When the EuSnF7 (001) surface (P2_1) (8.1 Å slab) is calculated with DFT (PBEsol), the magnetization M is 0.67 μ_B/atom.

We ran TM on Ir substituting for Zr in Zr2Si (I4/mcm) (1 in 16) (remark: doubtful: it includes the strain energy of another functional's geometry) and found that its substitution energy E_sub is 0.83 eV.

When Hg7Se2Te5 (Cm) is calculated with HSE12, the theoretical HOMO-LUMO energy gap ΔEHL is 0.090 eV.

When Ir5CoAl4 (P4/mmm) is calculated with DFT (PBEsol), the compression modulus is 253 GPa.